| crystal | symmetry | system | method | remark | result | observed |
|---|---|---|---|---|---|---|
| GeSb2Te4 | R-3m | +0.5% biaxial strain in the (10-10) plane | PBEsol | doubtful | electronic DOS in a window of about ±0.2 eV centered on the Fermi energy 0.325 states/eV per atom | - |
| Al2Ga3InP6 | R3 | uniaxial strain ∥ [1-100]: -1% | PBEsol | - | unit-cell edge length a 6.693 Å; lattice parameter c 19.27 Å; mass density 3.732 g/cm^3; mean NN distance 2.366 Å; shortest Ga–neighbor distance in the first coordination shell 2.357 Å; longest center-to-vertex distance in the Ga coordination polyhedron 2.389 Å | - |
| GaGe2InTe5 | P3m1 | on the lattice of ScGe2InTe5 | rev-vdW-DF2 | - | mean NN distance 2.897 Å; average of the 6 shortest interatomic distances from the Ga site 2.961 Å | - |
| ThCr2Si2-type Pd2LaAs2 | - | (001) biaxial strain, ε∥ = +4.5%, ε⊥ = 0 | r²SCAN | - | electronic DOS in a window of about ±0.2 eV centered on the Fermi energy 0.335 states/eV per atom; E_strained − E_unstrained 51.75 meV atom⁻¹; mean in-plane stress σ∥ (positive = tensile) 8.463 GPa | - |
| HfWSiPd | Pmmm | at a pressure of 10 GPa | PBE | - | frequency of the lowest Γ-point optical mode (negative values denote imaginary frequencies) 100.0 cm⁻¹ | - |
| Hf2PbSrO6 | P4/mmm | - | PBEsol | - | theoretical min. direct gap 3.066 eV | - |
| bcc In | - | uniaxial strain ∥ [111]: +2% | MS2 | - | electronic DOS in a window of about ±0.2 eV centered on the Fermi energy 0.447 states/eV per atom; average band velocity magnitude at EF 15.82 10⁵ m/s; E_strained − E_unstrained 1.005 meV atom⁻¹; uniaxial stress (tension positive) -0.017 GPa | - |
| Li2SrSnS4 | I-42m | at 2 GPa | HSE06@PBE | - | theoretical min. direct gap 3.578 eV | Li2SrSnS4 (tetragonal, I-42m) at ambient pressure: band gap = 3.1 eV |
| MoHfC2 | P4/mmm | - | PBE | - | formation energy from the elements -0.43 eV per atom | - |
| AlIrRuTi | P4mm | [001] axis strained by +3%, remaining dimensions unchanged | HSE03 | - | theoretical VBM–CBM gap 0.00 eV | - |
| ZrHfS4 | P4/nbm | - | PBE | - | theoretical min. direct gap 0.834 eV | - |
| ScSbSeTe2 | - | sheet | PBE | - | mean NN distance 2.844 Å; thickness between the outermost atoms 7.343 Å; unit-cell edge length a 4.105 Å; b-axis length 7.202 Å; average of the 6 shortest interatomic distances from the Sc site 2.892 Å | - |